Calculated properties

According to r2SCAN meta-GGA, NbRu2Al3 in P4/mmm (+2.25% shear strain between [001] and [100]) has an avg. NN distance rNN of 2.576 Å, a shortest Al–neighbor distance in the first coordination shell of 2.507 Å and a distance from aluminum to the furthest atom in its first coordination sphere of 2.983 Å.
According to r2SCAN meta-GGA, A15 V3Pt in Pm-3n (+2% biaxial strain in the (001) plane, other dimensions held) has an avg. NN distance rNN of 2.484 Å, a shortest Pt–neighbor distance in the first coordination shell of 2.691 Å and a distance from platinum to the furthest atom in its first coordination sphere of 2.727 Å.
At the r2SCAN meta-GGA level, monoclinic YIrIn in C2/m, #12 (in the unit cell of YCoIn) shows an avg. NN distance rNN of 2.646 Å and an average distance from the Ir site to its 9 nearest neighbors of 2.755 Å.
According to GGA-PBEsol, cubic HfFe₄Pt in F4̄3m, #216 (noncollinear tetrahedral spin configuration) has an avg. NN distance rNN of 2.517 Å.
According to r2SCAN meta-GGA, tetragonal Hf₄AlCN₄ in I4mm, #107 (in the unit cell of Hf₄CrCN₄) has an avg. NN distance rNN of 2.150 Å and an average distance from the Al site to its 6 nearest neighbors of 2.173 Å.
At the r2SCAN meta-GGA level, cubic SrPtAl in P2₁3, #198 (in the unit cell of SrPtGa) shows an avg. NN distance rNN of 2.660 Å and an average distance from the Al site to its 3 nearest neighbors of 2.433 Å.
According to r2SCAN meta-GGA, rhombohedral ordered Si₂.₅Ge₁.₅C in R3m, #160 (shear strain of +6.75% between the [112̄0] and [11̄00] directions) has an avg. NN distance rNN of 2.083 Å, a shortest C–neighbor distance in the first coordination shell of 1.899 Å and a distance from carbon to the furthest atom in its first coordination sphere of 2.244 Å.
At the r2SCAN meta-GGA level, Ag2TlFeS4 in I-4 (on the lattice of Ag2TlInS4) shows an avg. NN distance rNN of 2.430 Å and an average distance from the Fe site to its 4 nearest neighbors of 2.317 Å.